{"compound": "Al2Hg4Cu2TeSe7", "space_group": "Pm", "method": "DFT (PBEsol)", "mixing enthalpy with respect to Pmn21 CuHg2AlTe4 and Pmn21 CuHg2AlSe4 [meV/atom]": 7.815}
{"compound": "Cu2Hg4Al2Te3Se5", "space_group": "Pm", "method": "optB88-vdW", "remark": "doubtful: it includes the strain energy of another functional's geometry", "mixing enthalpy with respect to Pmn21 CuHg2AlTe4 and Pmn21 CuHg2AlSe4 [meV/atom]": 18.47}